Computed values

Formula	Space group	Method	Remark	Result
Rh2AuBi2	P4/mbm	r2SCAN meta-GGA	-	real part of the dielectric function at 633 nm 0.49; ε_2 at 633 nm 19
Ba3Sc2(PO4)4	P2_1/c	HSE06 hybrid DFT	-	computed minimum direct energy gap 6.81 eV; computed E_g (with SOC) 6.81 eV
CaLa3Fe	Pm-3m	r2SCAN meta-GGA	-	real part of the dielectric function at 633 nm -4.9; ε_2 at 633 nm 20
La3NiPt2ZnSn2	Amm2	r2SCAN meta-GGA	-	5p-projected local density of states at the Fermi level per eV per tin atom 0.59
HfTi4Cu	P4/mmm	r2SCAN meta-GGA	-	DOS at the Fermi level 0.95 per eV per atom
SrCa4Ir	Immm	r2SCAN meta-GGA	-	heat of formation -0.18 eV atom⁻¹
NiRu3As6P2	P2/m	r2SCAN meta-GGA	-	3d orbital population per Ni atom (occupied states) 8.8; barycentre of the filled part of the Ni 3d band referenced to the Fermi energy -3.10 eV; 4d orbital population per Ru atom (occupied states) 7.3; barycentre of the filled part of the Ru 4d band referenced to the Fermi energy -3.27 eV; 4s orbital population per As atom (occupied states) 1.7; barycentre of the filled part of the As 4s band referenced to the Fermi energy -11.72 eV
Ca7Sn6	Pnma	r2SCAN meta-GGA	-	heat of formation -0.74 eV atom⁻¹
MnGaTeO6	C2/c	r2SCAN + SOC	-	magnetic anisotropy energy density 0.27 MJ/m³; anisotropy energy E_ani 0.16 meV per magnetic atom; magnetic anisotropy field H_K 1.4 T; κ (magnetic hardness) 1.20; theoretical (BH)_max 47 kJ/m³; net spin magnetization 0.49 T
Fe2Ge	P-3m1	r2SCAN meta-GGA	-	plasma frequency 5.18 eV; √⟨v_F²⟩ 4.56 ×10⁵ m/s; interconnect figure of merit ρλ 10.0 ×10⁻¹⁶ Ω m²; minimum unscreened plasma frequency 4.49 eV; largest principal plasma frequency 5.50 eV; ρλ product along the best axis 9.20 ×10⁻¹⁶ Ω m²
Ca2Au9Zn3	C222	r2SCAN meta-GGA	-	CIELAB lightness L* 87; CIELAB a* (+ red, − green) -1; b* value 5; C*_ab 5
Mg4Pd3Sn8	P-4m2	r2SCAN meta-GGA	-	average QTAIM atomic volume of Mg 7.0 Å^3; average QTAIM atomic volume of Pd 23.9 Å^3; average QTAIM atomic volume of Sn 30.3 Å^3
TmFe6Ga6	Immm	r2SCAN meta-GGA	4f moments left out	logarithmic derivative of the magnetic moment with respect to volume 1.13; incompressibility K 126 GPa
Sr4Mg3F14	P-62m	r2SCAN meta-GGA	-	heat of formation -4.04 eV atom⁻¹
CsMnZrSe3	Cmcm	r2SCAN+rVV10	-	magnitude of C_Q(Mn) 25.8 MHz; highest NQR transition frequency for Mn 7.72 MHz; zirconium electric field gradient (V_zz) 1.70 ×10²¹ V/m²; electric field gradient asymmetry η at the zirconium nucleus 0.17; magnitude of C_Q(Zr) 7.24 MHz; highest NQR transition frequency for Zr 2.16 MHz
Cs2YScTe4	P2/m	r2SCAN+rVV10	-	average QTAIM atomic volume of Cs 39.1 Å^3; average QTAIM atomic volume of Y 16.5 Å^3; average QTAIM atomic volume of Sc 12.4 Å^3; average QTAIM atomic volume of Te 47.6 Å^3
CoRu3	Pmmn	r2SCAN meta-GGA	-	first-neighbor distance r(Co–Ru) 2.56 angstrom
C10H13BrO2	P2_1	r2SCAN+rVV10	-	energy separation between the two highest valence bands 0.00 eV
Cu2ZnAl2	Pmmn	r2SCAN meta-GGA	-	first-neighbor distance r(Cu–Al) 2.46 angstrom; first-neighbor distance r(Cu–Zn) 2.46 angstrom
TiNi3Zn2	P4/mmm	r2SCAN meta-GGA	-	worst-axis ρ_0λ 12.7 ×10⁻¹⁶ Ω m²; current spin polarisation P 16 %
YC	C2/m	r2SCAN+rVV10	-	mean atomic volume 17.9 A^3/atom
NiAuZn	P21/m	r2SCAN meta-GGA	-	absorptive part of the interband relative permittivity at 0.5 eV 43; absorptive part of the interband relative permittivity at 0.75 eV 41; absorptive part of the interband relative permittivity at 1 eV 36; absorptive part of the interband relative permittivity at 1.25 eV 26; absorptive part of the interband relative permittivity at 1.5 eV 20; absorptive part of the interband relative permittivity at 2 eV 22
NiZn2	Cmcm	r2SCAN meta-GGA	-	absorptive part of the interband relative permittivity at 0.5 eV 66; absorptive part of the interband relative permittivity at 0.75 eV 30; absorptive part of the interband relative permittivity at 1 eV 25; absorptive part of the interband relative permittivity at 1.25 eV 21; absorptive part of the interband relative permittivity at 1.5 eV 18; absorptive part of the interband relative permittivity at 2 eV 13
Y2Sc3S7	C2/m	r2SCAN meta-GGA	-	unscreened free-electron (Drude) plasma energy 2.08 eV; minimum unscreened plasma energy over polarizations 0.75 eV; lowest plasmon excitation energy 1.15 eV; interband absorption onset energy 0.90 eV; transparency window width above the plasmon energy 0.00 eV; solar-weighted absorptance of an optically thick sample 75 %